Relaxed structures from a DFT study of these cases:
- bis(ethylcyclopentadienyl)ruthenium adsorbed on a full inhibitor layer of pyridine (bound by pyridine → pyridine*; 1.9 per nm²) on a disordered RuO2 layer on Ru(0001), with 3.8 OH per nm² (a model of ruthenium's native oxide)
- the reaction Ru(EtCp)2 → C14H17Ru* + H* (by C-H scission, and then H2O leaves to the gas; Ru(EtCp)2 = bis(ethylcyclopentadienyl)ruthenium) at a full inhibitor layer of pyridine (bound by pyridine → pyridine*; 1.9 per nm²) on a disordered RuO2 layer on Ru(0001), with 3.8 OH per nm² (a model of ruthenium's native oxide)
- the reaction O-H* + Ru(EtCp)2 → O-Ru(EtCp)* + EtCpH (Ru(EtCp)2 = bis(ethylcyclopentadienyl)ruthenium) at a full inhibitor layer of pyridine (bound by pyridine → pyridine*; 1.9 per nm²) on a disordered RuO2 layer on Ru(0001), with 3.8 OH per nm² (a model of ruthenium's native oxide)
- bis(ethylcyclopentadienyl)ruthenium adsorbed on a full inhibitor layer of pyridine (bound by pyridine → pyridine*; 1.9 per nm²), less one molecule per cell, on a disordered RuO2 layer on Ru(0001), with 3.8 OH per nm² (a model of ruthenium's native oxide)
- the reaction Ru(EtCp)2 → C14H17Ru* + H* (by C-H scission, and then H2O leaves to the gas; Ru(EtCp)2 = bis(ethylcyclopentadienyl)ruthenium) at a full inhibitor layer of pyridine (bound by pyridine → pyridine*; 1.9 per nm²), less one molecule per cell, on a disordered RuO2 layer on Ru(0001), with 3.8 OH per nm² (a model of ruthenium's native oxide)
- the reaction O-H* + Ru(EtCp)2 → O-Ru(EtCp)* + EtCpH (Ru(EtCp)2 = bis(ethylcyclopentadienyl)ruthenium) at a full inhibitor layer of pyridine (bound by pyridine → pyridine*; 1.9 per nm²), less one molecule per cell, on a disordered RuO2 layer on Ru(0001), with 3.8 OH per nm² (a model of ruthenium's native oxide)

They can include metastable forms and reference structures, such as a clean host or a free molecule. Learned potentials proposed many of the starting structures, and made any amorphous part.

A slab (C10H16N2O35Ru91, net moment 5.3 μB), relaxed in r2SCAN+rVV10 with the first 25 atoms held:
154
Lattice="13.485 0 0 -6.7425 11.6784 0 0 0 27.5" pbc="T T F"
Ru 1.348 0.779 6
Ru 4.045 0.779 6
Ru 6.742 0.779 6
Ru 9.439 0.779 6
Ru 12.136 0.779 6
Ru 0 3.114 6
Ru 2.697 3.114 6
Ru 5.394 3.114 6
Ru 8.091 3.114 6
Ru 10.788 3.114 6
Ru -1.349 5.45 6
Ru 1.348 5.45 6
Ru 4.045 5.45 6
Ru 6.742 5.45 6
Ru 9.439 5.45 6
Ru -2.697 7.786 6
Ru 0 7.786 6
Ru 2.697 7.786 6
Ru 5.394 7.786 6
Ru 8.091 7.786 6
Ru -4.046 10.121 6
Ru -1.349 10.121 6
Ru 1.348 10.121 6
Ru 4.045 10.121 6
Ru 6.742 10.121 6
Ru 5.378 1.552 8.045
Ru -1.361 3.902 8.049
Ru 1.343 3.89 8.032
Ru 6.745 3.878 8.029
Ru 9.442 3.883 7.992
Ru -2.671 6.233 8.023
Ru -0.027 6.239 8.035
Ru 2.71 6.237 8.038
Ru 5.387 6.24 8.041
Ru 8.087 6.261 8.024
Ru -1.36 8.564 8.039
Ru 1.349 8.559 8.033
Ru 6.739 8.558 8.03
Ru -5.376 10.915 8.041
Ru -2.708 10.909 8.041
Ru -0.001 10.891 8.04
Ru -0.001 1.537 8.08
Ru 8.109 1.547 8.074
Ru 10.784 1.529 8.098
Ru 2.679 1.569 8.097
Ru 4.028 3.888 8.055
Ru -4.047 8.553 8.057
Ru 4.07 8.592 8.077
Ru 2.713 10.897 8.101
Ru 5.392 10.917 8.072
Ru 6.756 5.433 10.022
Ru 9.43 5.406 9.994
Ru 1.319 5.517 10.028
Ru 6.687 0.714 10.12
Ru 5.464 3.055 10.101
Ru 8.103 3.113 10.071
Ru 10.727 3.103 10.066
Ru -0.044 3.179 10.071
Ru 4.064 5.473 10.11
Ru -2.713 7.727 10.101
Ru -0.044 7.799 10.101
Ru 2.757 7.785 10.095
Ru 1.244 10.009 10.116
Ru -3.955 10.056 10.129
Ru -1.296 10.116 10.101
Ru 6.819 10.235 10.068
Ru 1.331 0.824 10.196
Ru 4.028 0.881 10.189
Ru 2.539 3.146 10.196
Ru -1.324 5.449 10.234
Ru 5.394 7.708 10.186
Ru 8.143 7.79 10.16
Ru 12.164 0.849 10.252
Ru 9.476 0.879 10.296
Ru 4.236 10.059 10.294
O 2.556 10.647 11.409
O -0.729 4.171 11.789
O 9.444 4.901 11.871
O 6.71 5.147 11.929
O -2.938 9.732 11.913
O 6.527 0.364 12.005
O 5.851 2.93 12.047
O 1.056 6.013 11.987
O 3.962 1.377 12.092
O 2.885 7.911 12.098
O 1.323 0.991 12.221
O 12.016 1.183 12.227
O 9.343 1.554 12.23
O 2.141 3.447 12.167
O 3.983 5.392 12.211
O 5.562 7.494 12.169
O 8.325 7.539 12.243
Ru 6.796 8.949 12.248
O 5.066 10.002 12.243
Ru 4.034 3.411 12.284
Ru 7.459 2.041 12.41
Ru 6.5 11.396 12.381
Ru -3.897 11.512 12.393
Ru 1.559 9.276 12.635
Ru -2.259 5.301 12.728
Ru -0.426 7.39 12.665
Ru -3.145 7.859 12.673
Ru -0.955 10.238 12.75
O -5.422 10.276 12.926
Ru 8.1 5.639 13.129
Ru 0.748 4.454 13.167
Ru 2.514 6.382 13.239
Ru 5.61 5.919 13.337
O 8.065 3.634 13.564
O -1.588 8.55 13.637
O 10.957 3.678 13.826
O -0.656 5.741 13.807
O -3.558 6.288 13.809
O 1.138 7.754 13.827
O 0.609 10.405 13.792
O -2.48 11.202 13.897
O 0.164 2.895 13.974
H 4.605 0.41 14.085
Ru 9.524 2.349 14.13
Ru 11.974 2.002 14.163
O 5.051 4.123 14.196
H 7.852 0.327 14.256
H 5.852 3.589 14.318
O 13.117 0.305 14.447
O 7.777 1.3 14.396
O 4.128 6.817 14.449
H 4.283 7.772 14.42
O 7.025 6.418 14.526
H 0.524 0.628 14.643
O 2.172 4.825 14.577
O 10.516 0.842 14.689
H 1.79 5.18 15.39
H 9.565 5.02 15.485
H -1.056 4.522 15.669
N 9.239 3.051 16.031
N -1.337 2.524 16.12
C 9.204 4.372 16.273
C -1.08 3.795 16.472
H 11.898 0.566 16.689
H 8.865 1.144 16.71
C 8.821 2.191 16.976
C 12.1 1.563 17.056
C 8.728 4.877 17.47
H 8.693 5.95 17.606
C -0.882 4.146 17.796
H -0.693 5.183 18.041
C 8.353 2.632 18.199
C 12.295 1.853 18.395
C 8.292 3.998 18.45
C -0.938 3.164 18.776
H 8.022 1.907 18.931
H 12.248 1.052 19.121
H 7.904 4.368 19.391
H -0.784 3.416 19.818

A slab (C24H32N2O34Ru92, net moment 5 μB), relaxed in r2SCAN+rVV10 with the first 25 atoms held:
184
Lattice="13.485 0 0 -6.7425 11.6784 0 0 0 27.5" pbc="T T F"
Ru 1.348 0.779 6
Ru 4.045 0.779 6
Ru 6.742 0.779 6
Ru 9.439 0.779 6
Ru 12.136 0.779 6
Ru 0 3.114 6
Ru 2.697 3.114 6
Ru 5.394 3.114 6
Ru 8.091 3.114 6
Ru 10.788 3.114 6
Ru -1.349 5.45 6
Ru 1.348 5.45 6
Ru 4.045 5.45 6
Ru 6.742 5.45 6
Ru 9.439 5.45 6
Ru -2.697 7.786 6
Ru 0 7.786 6
Ru 2.697 7.786 6
Ru 5.394 7.786 6
Ru 8.091 7.786 6
Ru -4.046 10.121 6
Ru -1.349 10.121 6
Ru 1.348 10.121 6
Ru 4.045 10.121 6
Ru 6.742 10.121 6
Ru 1.34 3.895 8.032
Ru 6.743 3.876 8.04
Ru 9.442 3.886 7.991
Ru -2.673 6.232 8.022
Ru -0.027 6.24 8.035
Ru 2.713 6.234 8.04
Ru 5.382 6.231 8.04
Ru 8.086 6.262 8.025
Ru -1.361 8.567 8.039
Ru 1.347 8.56 8.03
Ru 6.742 8.559 8.029
Ru -5.376 10.914 8.04
Ru -2.707 10.909 8.039
Ru -0.002 10.894 8.042
Ru -0.001 1.538 8.079
Ru 8.108 1.546 8.072
Ru 10.786 1.53 8.096
Ru 2.677 1.572 8.086
Ru 5.381 1.562 8.052
Ru -1.361 3.902 8.051
Ru 4.035 3.885 8.076
Ru -4.048 8.55 8.054
Ru 4.069 8.592 8.073
Ru 2.714 10.896 8.098
Ru 5.395 10.919 8.072
Ru 6.757 5.437 10.028
Ru 9.434 5.41 9.994
Ru 1.323 5.518 10.029
Ru 6.685 0.722 10.123
Ru 5.467 3.073 10.136
Ru 8.11 3.11 10.07
Ru 10.724 3.099 10.066
Ru -0.041 3.181 10.071
Ru 4.065 5.457 10.132
Ru -2.712 7.728 10.098
Ru -0.042 7.803 10.099
Ru 2.755 7.787 10.09
Ru 1.245 10.015 10.114
Ru -3.96 10.058 10.119
Ru -1.297 10.12 10.104
Ru 6.82 10.228 10.069
Ru 1.334 0.817 10.191
Ru 4.026 0.894 10.166
Ru 12.169 0.855 10.248
Ru 2.548 3.166 10.165
Ru -1.325 5.452 10.227
Ru 5.388 7.705 10.157
Ru 8.143 7.793 10.161
Ru 9.475 0.878 10.281
Ru 4.236 10.059 10.285
O 2.566 10.675 11.398
O -0.722 4.193 11.787
O 9.475 4.938 11.878
O 6.742 5.19 11.946
O -2.909 9.721 11.884
O 6.526 0.39 12.007
O 1.072 6.041 11.987
O 3.939 1.349 12.053
O 5.476 7.498 12.136
O 2.902 7.931 12.076
O 1.316 0.978 12.216
O 12.035 1.191 12.223
O 9.352 1.632 12.18
O 5.813 2.977 12.178
O 2.108 3.459 12.162
O 5.058 9.991 12.246
O 4.037 5.346 12.304
O 8.339 7.54 12.254
Ru 6.783 8.927 12.251
Ru 7.434 2.087 12.403
Ru 3.978 3.359 12.407
Ru 6.488 11.384 12.379
Ru -3.91 11.483 12.375
Ru 1.584 9.303 12.623
Ru -2.233 5.331 12.743
Ru -0.404 7.423 12.67
Ru -3.123 7.868 12.681
Ru -0.934 10.254 12.744
O -5.432 10.26 12.923
Ru 8.146 5.657 13.149
Ru 0.746 4.493 13.164
Ru 2.539 6.42 13.236
Ru 5.704 6.031 13.335
O 8.103 3.645 13.555
O -1.571 8.573 13.641
O 10.983 3.693 13.836
O -0.639 5.783 13.827
O -3.521 6.31 13.846
O 1.176 7.786 13.818
O 0.629 10.42 13.79
O -2.473 11.161 13.85
O 0.157 2.939 13.974
H 4.577 0.367 14.112
Ru 9.557 2.349 14.103
H 7.928 0.293 14.159
Ru 11.996 2.009 14.163
O 7.86 1.264 14.328
H 4.3 7.895 14.286
O 13.129 0.302 14.448
C 4.042 2.761 14.377
O 4.176 6.941 14.407
H 0.547 0.596 14.639
O 10.539 0.829 14.642
O 2.101 4.951 14.62
O 7.09 6.413 14.583
H 1.921 2.227 14.835
H 6.242 2.734 14.842
C 2.966 2.128 15.095
C 5.245 2.412 15.088
H 1.64 5.336 15.376
H 9.609 4.995 15.495
H -4.691 10.703 15.529
H -1.067 4.508 15.714
N 9.259 3.021 16.011
N -1.322 2.498 16.124
C 3.487 1.346 16.175
C 4.912 1.523 16.163
C 9.251 4.338 16.278
H -3.212 10.24 16.346
H 3.664 6.36 16.366
Ru 4.002 3.431 16.54
C -1.09 3.766 16.505
C -4.188 10.702 16.498
H 11.94 0.525 16.652
H 8.856 1.109 16.661
H 5.614 1.058 16.841
C 8.837 2.152 16.947
C 12.119 1.518 17.042
C 2.696 0.441 17.062
C 3.798 5.582 17.101
H 1.702 0.879 17.212
H 6.023 5.448 17.189
H -4.772 10.078 17.178
C 8.815 4.829 17.496
C 5.064 5.086 17.526
H 1.713 4.958 17.647
C 2.78 4.821 17.744
H 8.813 5.9 17.655
C -0.925 4.095 17.839
H 3.168 0.396 18.049
H -0.77 5.131 18.111
C 8.402 2.58 18.188
C 12.294 1.784 18.389
C 8.386 3.941 18.47
C 4.821 4.029 18.458
C 3.405 3.853 18.595
C -0.975 3.093 18.8
H 8.073 1.848 18.913
H 1.827 2.509 19.049
H 5.57 3.442 18.969
H 12.256 0.968 19.098
H 8.035 4.302 19.43
C 2.702 2.94 19.543
H 3.358 2.103 19.799
H -0.843 3.328 19.849
H 1.604 4.501 20.577
C 2.266 3.666 20.818
H 3.127 4.076 21.349
H 1.737 2.993 21.496

A slab (C10H16N2O35Ru91, net moment 5.3 μB), relaxed in r2SCAN+rVV10 with the first 25 atoms held:
154
Lattice="13.485 0 0 -6.7425 11.6784 0 0 0 27.5" pbc="T T F"
Ru 1.348 0.779 6
Ru 4.045 0.779 6
Ru 6.742 0.779 6
Ru 9.439 0.779 6
Ru 12.136 0.779 6
Ru 0 3.114 6
Ru 2.697 3.114 6
Ru 5.394 3.114 6
Ru 8.091 3.114 6
Ru 10.788 3.114 6
Ru -1.349 5.45 6
Ru 1.348 5.45 6
Ru 4.045 5.45 6
Ru 6.742 5.45 6
Ru 9.439 5.45 6
Ru -2.697 7.786 6
Ru 0 7.786 6
Ru 2.697 7.786 6
Ru 5.394 7.786 6
Ru 8.091 7.786 6
Ru -4.046 10.121 6
Ru -1.349 10.121 6
Ru 1.348 10.121 6
Ru 4.045 10.121 6
Ru 6.742 10.121 6
Ru 5.378 1.552 8.045
Ru -1.361 3.902 8.048
Ru 1.343 3.89 8.032
Ru 6.745 3.878 8.028
Ru 9.442 3.883 7.992
Ru -2.672 6.232 8.023
Ru -0.027 6.24 8.035
Ru 2.71 6.236 8.037
Ru 5.387 6.24 8.04
Ru 8.088 6.261 8.024
Ru -1.36 8.565 8.039
Ru 1.349 8.559 8.033
Ru 6.739 8.558 8.031
Ru -5.376 10.915 8.041
Ru -2.708 10.91 8.041
Ru -0.001 10.891 8.04
Ru -0.001 1.537 8.08
Ru 8.109 1.547 8.074
Ru 10.785 1.529 8.097
Ru 2.679 1.569 8.096
Ru 4.028 3.888 8.056
Ru -4.047 8.553 8.058
Ru 4.07 8.593 8.077
Ru 2.713 10.897 8.101
Ru 5.392 10.918 8.072
Ru 6.756 5.434 10.022
Ru 9.43 5.406 9.994
Ru 1.319 5.517 10.027
Ru 6.688 0.714 10.119
Ru 5.465 3.055 10.101
Ru 8.103 3.113 10.07
Ru 10.727 3.103 10.065
Ru -0.045 3.179 10.071
Ru 4.064 5.472 10.112
Ru -2.713 7.727 10.101
Ru -0.044 7.798 10.101
Ru 2.757 7.784 10.095
Ru 1.244 10.008 10.116
Ru -3.956 10.056 10.128
Ru -1.296 10.117 10.101
Ru 6.819 10.235 10.068
Ru 1.331 0.824 10.195
Ru 4.029 0.881 10.187
Ru 2.538 3.145 10.196
Ru -1.324 5.449 10.233
Ru 5.393 7.708 10.186
Ru 8.143 7.791 10.16
Ru 12.164 0.849 10.251
Ru 9.476 0.879 10.296
Ru 4.235 10.059 10.294
O 2.555 10.646 11.41
O -0.73 4.173 11.789
O 9.443 4.903 11.872
O 6.71 5.151 11.929
O -2.94 9.735 11.912
O 6.529 0.366 12.005
O 5.853 2.931 12.046
O 1.055 6.014 11.987
O 3.962 1.378 12.091
O 2.883 7.911 12.098
O 1.321 0.991 12.219
O 12.015 1.185 12.226
O 9.342 1.548 12.23
O 2.142 3.446 12.166
O 3.981 5.395 12.211
O 5.562 7.496 12.17
O 8.324 7.541 12.244
Ru 6.795 8.952 12.248
O 5.065 10.003 12.243
Ru 4.035 3.415 12.28
Ru 7.46 2.043 12.414
Ru 6.498 11.397 12.382
Ru -3.898 11.514 12.394
Ru 1.558 9.276 12.636
Ru -2.259 5.303 12.727
Ru -0.427 7.392 12.665
Ru -3.145 7.862 12.673
Ru -0.955 10.242 12.75
O -5.424 10.278 12.926
Ru 8.099 5.641 13.131
Ru 0.748 4.457 13.167
Ru 2.512 6.383 13.239
Ru 5.609 5.921 13.337
O 8.062 3.638 13.567
O -1.589 8.552 13.636
O 10.954 3.68 13.826
O -0.657 5.743 13.806
O -3.559 6.29 13.808
O 1.136 7.755 13.829
O 0.609 10.406 13.792
O -2.48 11.204 13.897
O 0.162 2.897 13.971
H 4.605 0.412 14.086
Ru 9.52 2.351 14.131
Ru 11.971 2.005 14.161
O 5.049 4.123 14.193
H 7.851 0.329 14.26
H 5.85 3.589 14.314
O 13.115 0.308 14.446
O 7.775 1.301 14.402
H 4.28 7.772 14.427
O 7.023 6.421 14.526
O 4.125 6.817 14.45
H 0.522 0.632 14.643
O 2.173 4.825 14.576
O 10.515 0.845 14.689
H 1.796 5.179 15.392
H 9.551 5.023 15.483
H -1.064 4.524 15.673
N 9.245 3.052 16.032
N -1.331 2.523 16.119
C 9.209 4.372 16.277
C -1.071 3.792 16.473
H 11.918 0.561 16.682
H 8.893 1.141 16.713
C 8.85 2.188 16.983
C 12.124 1.557 17.051
C 8.757 4.872 17.485
H 8.72 5.944 17.624
C -0.847 4.137 17.794
H -0.655 5.173 18.042
C 8.407 2.624 18.217
C 12.347 1.84 18.387
C 8.348 3.989 18.473
C -0.879 3.149 18.77
H 8.097 1.896 18.954
H 12.318 1.034 19.109
H 7.982 4.355 19.424
H -0.701 3.395 19.809
